| Compound | Space group | System | Functional | Remark | Result |
|---|---|---|---|---|---|
| wurtzite GaN | - | Li substitutional on Ga next to a S substitutional on N, charge +1, spin 1, about Cs symmetry, nucleus: Ga with 4 N at 1.93 to 1.94 Å, 1.94 Å from the atom with the most spin, mean of 4 alike | HSE06 hybrid DFT | the isotropic part lacks core polarization | ⁶⁹Ga principal hyperfine coupling constant (smallest in magnitude) -50.0 MHz; gallium-69 hyperfine parameter along the principal axis of second-strongest coupling -51.2 MHz; ⁶⁹Ga principal hyperfine coupling constant (largest in magnitude) -51.9 MHz |
| homogeneous gas reaction RuCl2(CO)3 + SiF2 → Ru(SiClF2)Cl(CO)3 (bond insertion) | - | - | ωB97M-V//ωB97X-D3(BJ) (ωB97X-V for some structures) | - | κ_Eckart (highest TS, 100 °C) 1; κ_Eckart (highest TS, 200 °C) 1; κ_Eckart (highest TS, 300 °C) 1; κ_Eckart (highest TS, 400 °C) 1 |
| exchange reaction SnCl2(g) + GeH4(g) → SnHCl(g) + GeH3Cl(g) | - | - | ωB97X-D3(BJ) | - | d(Sn-Cl) for the reacting bond of reactant 1 2.35 Å; Mayer bond index for the Sn-Cl bond that reacts in the first reactant 1.01; net charge on the Sn atom in reactant 1 by Hirshfeld partitioning 0.49 e; separation between the Ge and H atoms of the second reactant's reacting bond 1.53 Å; Ge–H Mayer bond order in the second reactant (reacting bond) 0.96; Hirshfeld charge of the germanium atom in the second reactant 0.24 e |
| hydroxylated α-Al2O3(0001), with 15.3 bridging OH per nm² | - | band of the Al-O stretch of OH bonded to two Al (mixed with the bend of OH bonded to two Al; 3 modes per cell) at the reacting site after the step O-H* + O-MoF5* → (O)2MoF4* + HF (earlier: MoF6 binds at O-H and loses F as HF), 1.4 nm² cell | r2SCAN+rVV10 | the product may have lower forms; less sure, as it couples to atoms that were held | proportion of the band due to the named motion 43 % |
| CHCHCCHC adsorbed on Ir(100) | - | - | rev-vdW-DF2 | - | adsorbate net charge from Bader charge analysis -0.66 e; ΔWF on adsorption, 1.19 nm² per adsorbate -0.69 eV; maximum harmonic vibrational wavenumber of the adsorbate 3038 cm-1 |
| IrO2 | P4_2/mnm | Mg at an interstitial site | r2SCAN meta-GGA | - | net Bader charge of magnesium 1.73 e; Mg magnetic moment 0 Bohr magnetons; defect relaxation volume 9.8 Å3; minimum Mg-O distance 1.89 Å; minimum Mg-Ir distance 2.42 Å |
| 4H-SiC(000-1) with each top C singly capped by H, 12.2 H per nm² of which are replaced by I | - | surface unit cell of 0.98 nm² | r2SCAN+rVV10 | a rebuilt layer, which a real surface needn't reach; from a provisional projection; on the hexagonally stacked one of this polytype's two terraces | back-bond strength as mean ICOHP before modification, Si–C bonds that stay intact at surface Si bonding to 1 added I -7.18 eV; post-modification mean ICOHP of surviving back bonds to C at surface Si bonded to 1 added I -7.64 eV |
| amorphous Si3N4 with one added Ta atom | - | electron chemical potential at midgap | DD-PBE0 on r2SCAN geometries | not checked against measurements; a learned potential made the glass; the guest binds to a flaw of the glass in some cells | stable charge state q 1 e |
| monoclinic HfO2 | P21/c | Ba on Hf's site next to Ti on Hf's site, charge -1, spin 1/2, about C1 symmetry, nucleus: Hf with 7 O at 2.04 to 2.20 Å, 2.15 Å from the atom with the most spin | DD-PBE0 on HSE06 geometries | this charge is never the stable one; the isotropic part lacks core polarization | A_iso(¹⁷⁷Hf) -10.8 MHz; ¹⁷⁷Hf anisotropic hyperfine parameter b (A∥ = a + 2b) -0.57 MHz |
| gaseous W(CO)5(NH3)⁻ | - | doublet, in loosely held pieces, anion of: amminepentacarbonyltungsten | ωB97X-D3(BJ) | - | stockholder (Hirshfeld) charge on W -0.04 e; W Hirshfeld spin population 0.27 |
| interstitial La in a bond-switching model of normal-density amorphous SiO2 | - | in charge state +3, EF = (E_VBM + E_CBM)/2, averaged over the most favourable site per cell | r2SCAN meta-GGA | not checked against measurements; the glass is a bond-switching model | solution energy relative to bulk La 0.26 eV; formation energy with μ_La set to the energy of an isolated La atom -3.67 eV |
| bare AlN(10-10) | - | surface Al atom (bonded to 3 N, and to Cl of the adsorbate; level with the adsorbate-free surface's top heavy atom) beside reacted SiHCl3 (split into Cl2HSi (on Al and N) and Cl (on Al)), coverage 1.08 per nm² | r2SCAN on r2SCAN+rVV10 geometries | other products may be lower | Q_Bader of Al (ground state) 2.41 e; Bader charge on core-ionised Al, counting the hole's positive charge 2.66 e |
| amorphous indium-zinc oxide (1:5 In:Zn) | - | O atom (neighbours Zn at 1.89 Å (which has 4 O), Zn at 1.95 Å (4 O), Zn at 1.98 Å (4 O), Zn at 2.05 Å (4 O); 3.9 Å from the defect) at an O vacancy (charge +2; the missing O was bonded to 2 In and 2 Zn; nearest metals In at 2.2 Å, Zn at 2.2 Å, In at 2.4 Å, Zn at 2.5 Å and Zn at 3.2 Å) | LAK ΔSCF on r2SCAN geometries | not checked against measurements; a learned potential made the glass; the structure isn't a minimum in HSE06; without the cell's charged background, about 0.2 eV higher per unit of positive charge | O 1s binding energy relative to the average for oxygen in the defect-free film 0.08 eV |
| an O vacancy near the interface of amorphous La2O3 on amorphous HfO2 | - | 5.4 Å into the amorphous HfO2 from interface 1, at a site bonded to 3 Hf | r2SCAN meta-GGA | one site in one model; shallow levels aren't counted; a lower structure may be missing | equilibrium charge state for EF = E_VBM of a-La2O3 2 e; equilibrium charge state at EF = EC in a-La2O3 -2 e |
| α-cristobalite SiO2(101) with 4.9 single silanols per nm² | - | reaction O-ZrCl(OH)2* + H2O → O-Zr(OH)3* + HCl (co-reactant's ligand exchange; following O-H* + ZrCl4 → O-ZrCl3* + HCl and then O-ZrCl3* + H2O → O-ZrCl2(OH)* + HCl and then O-ZrCl2(OH)* + H2O → O-ZrCl(OH)2* + HCl; the grafted Zr is bonded to one O and one OH of the surface), 1.63 nm² cell | RPBE//r2SCAN+rVV10 | not checked against measurements | reactant adsorption energy (negative if bound) -0.31 eV; net energy change from isolated reactants to isolated products 0.37 eV; net energy change for adsorption plus surface reaction, starting from separated reactants and excluding product desorption 0.20 eV; volatile by-product desorption energy 0.17 eV |
| gaseous FeO | - | name: iron monoxide | PBE0-D3(BJ)//ωB97X-D3(BJ) | - | adiabatic electron affinity (EA_a) 1.38 eV |
| Pd2Si | P-62m | Mn substitutional on Pd, most favorable crystallographically distinct site, rich conditions limited only by the pure elements or spontaneous vacancies, no other intermetallics or compounds included | optB86b-vdW on r2SCAN geometries | not checked against measurements | heat of solution of bulk manganese at the Pd-rich limit 1.00 eV; heat of solution of bulk manganese at the Si-rich limit -0.01 eV |
| Mg,W-codoped polar orthorhombic HfO2 (Pca2₁) with 3.12% Mg and 3.12% W on the cation sites | - | zero pressure, one Hf30MgWO64 SQS | r2SCAN+rVV10 | - | mean static dielectric constant at fixed strain 21.6; static dielectric tensor component ε11 at fixed strain, with 1 along the long axis a 19.3; ε22^S (static) 23.3; clamped static relative permittivity along the polar axis c 22.4 |
| anion-substituted WZ Al0.75Sc0.25N ([P] = 2.08% of anions) | - | no applied stress, one quasirandom Al36Sc12PN47 supercell, lowest-energy route found for polarity inversion of 48 f.u., path unconstrained | HSE06 on r2SCAN+rVV10 geometries | - | calculated E_gap (at the transition state) 3.8 eV |
| amorphous indium-gallium oxide (1:1 In:Ga) | - | O atom (bonded to 2 In and 1 Ga at 1.93 to 2.11 Å), quenched structure 7, no defects | r2SCAN with semicore states | such values missed their lab check; a learned potential made the glass | ¹⁷O QCC (C_Q) 5.06 MHz |
| the reaction CH3CH(CH3)OH* → CH3C(CH3)OH* + H* on Mo(110) precovered with 2.7 CH2CHCH2 per nm² | - | 1.12 nm² cell | harmonic transition-state theory on rev-vdW-DF2 | this method missed its lab check on clean surfaces' barriers; may be too fast, as any rise to the separated fragments isn't counted | log₁₀ of the forward rate constant kf (s⁻¹) at 200 °C 2.3; log₁₀ of the forward rate constant kf (s⁻¹) at 300 °C 4.2; log₁₀ of the forward rate constant kf (s⁻¹) at 400 °C 5.5; log10(reaction probability per collision from the gas) at 300 °C, site blocking by the layer ignored -6.9 |
| (110)-oriented AlAs surface, otherwise free of adsorbates | - | reaction CH3* + H* → CH4(g) (recombinative desorption) at two bonded surface atoms (Al-CH3 and As-H), 1.36 nm² surface cell | r2SCAN+rVV10 | its k-points omit Γ, so the gap may be too wide | position of the slab's highest filled level on the vacuum scale prior to the reaction step -5.70 eV; slab ε_LUMO referenced to the vacuum level (before reaction) -3.81 eV; slab HOMO energy vs. vacuum after reaction (any gas-phase product removed) -5.81 eV |
| VN(100), initially unterminated, after 6.0 N/nm² were exchanged for 3 Cl each | - | reaction N(surface) + 3 HCl(g) → 3 Cl(surface) + NH3(g), surface unit cell of 0.67 nm² | RPBE//r2SCAN+rVV10 | not checked against measurements; a rebuilt layer, which a real surface needn't reach; its electronic state is in doubt | integral reaction energy at this coverage, averaged from zero coverage -0.69 eV; coverage-averaged reaction energy, 3.0 nm⁻² → this coverage 0.06 eV |
| InGaZnO4 | P2/m | Mg substitutional on Zn next to a W substitutional on In, Ga and Zn ordered in rows, charge +2, spin 1/2, on the In site with 6 O at a mean 2.19 Å, about C1 symmetry, nucleus: W with 6 O at 1.92 to 2.04 Å, part of the defect and with the most spin | r2SCAN on HSE06 geometries | transition-metal guests' couplings missed their lab check; sensitive to the k-mesh; the orbital term is left out, and may be large; the isotropic part lacks core polarization; in a test radical the isotropic part was over 25% off the all-electron value | anisotropic ¹⁸³W hyperfine coupling constant b (A∥ = a + 2b) -27.5 MHz |
| self-trapped holes (a peroxide at charge +2) in amorphous In-Ga-Zn oxide (In:Ga:Zn = 2:3:1) | - | - | HISS | a learned potential made the glass; not checked against measurements, and a related check on crystals missed | standard deviation of the (+2/0) charge transition level across sites at the top of the valence band 0.27 eV; site-to-site spread (1σ) in the +2/0 transition level above Ev for sites at the top of the valence band 0.21 eV |
| interstitial H near the interface of HfSiO4 on Si(001) | - | 4.1 Å into the amorphous HfSiO4 from interface 2, the lower (001) face of Si against HfSiO4, bonded to 1 O at charge +1, bonded to 1 Hf + 1 Si at charge -1 | HISS | one site in one model; shallow levels aren't counted; includes a wider rearrangement of the stack | q(EF = E_VBM), Si 1 e; q at EF = E_CBM of Si -1 e |
| clean (0001) surface of cobalt | - | surface Co atom (bonded to 9 Co, and to C of the adsorbate; 0.1 Å above the adsorbate-free surface's top heavy atom; one of 3 alike) beside the adsorbed product of the step InMe3 → InMe2* + Me*, at a coverage of 1.19/nm² | r2SCAN+rVV10 | the product may have lower forms | Co-Co bond length (min) 2.43 Å; Co-Co bond length (max) 2.49 Å; length of the Co-C bond to the adsorbed species 2.16 Å |
| wurtzite AlN co-doped with Mg (37.5% of cation sites) and W (12.5% of cation sites) | - | no applied stress, one quasirandom Al24Mg18W6N48 supercell, lowest-energy route found for polarity inversion of 48 f.u., path unconstrained | r2SCAN+rVV10 | - | transition-state cell volume normalized per cation site 22.52 Å3; (c/a)_TS 1.393 |
| Ge (Fd-3m) with Zn on 3.12% of the Ge sites (1.4×10²¹ cm⁻³) | - | periodic array of neutral dopants, at the undoped r2SCAN lattice, no spin-orbit coupling, conduction band edge taken at L | r2SCAN meta-GGA | not checked against measurements | rigid-band EV − EF of the undoped host at the same hole density 0.729 eV; rigid-band density of states at the Fermi level of the undoped host at the same hole concentration 6.9e+21 per eV per cm³ |
| ferroelectric Pca2_1 ZrO2(001) film sandwiched between Ti-terminated TiN(111) electrodes under short-circuit conditions | - | 8 cation planes thick, rock-salt TiN strained to fit the film, abrupt single-domain model, polarization counted from cubic fluorite, with 1/2 H added for each outermost cation at its top interface, at the top electrode | spin-polarized r2SCAN+rVV10 on geometries relaxed without spin | the same calculation in r2SCAN+rVV10 missed its lab check; a band edge is near the Fermi level in r2SCAN+rVV10, so carriers may spill into the film; electrons in the film probably pin an interface's barrier; includes any change in the interface's bonding | change in electron Schottky barrier height on polarization reversal (P away from minus toward the electrode) 0.05 eV |
| β-Si3N4(0001) surface terminated with 6.0 NH2 and 6.0 NH per nm² | - | band of the bend of NH bonded to two Si (mixed with the antisymmetric Si-N stretch of NH bonded to two Si; the 2nd highest in wavenumber of 3 such; one mode per cell) at the reacting site after the step N-H* + B2H6 → N-B2H5* + H2, 1.5 nm² supercell | r2SCAN+rVV10 | such values missed their lab check in r2SCAN+rVV10; the product may have lower forms | harmonic wavenumber 1149 cm-1; harmonic frequency of the deuterated isotopologue (D replacing H) 1004 cm-1 |
| AlH(CH3)2* → Al(CH3)2* + H* on I-precovered, Al-terminated Al3Ta(110) (5.7 I/nm²) | - | 1.4 nm² surface supercell | RPBE//rev-vdW-DF2 | it binds differently on the clean surface | change in transition-state energy from the clean surface, with both energies relative to the gas 0.62 eV |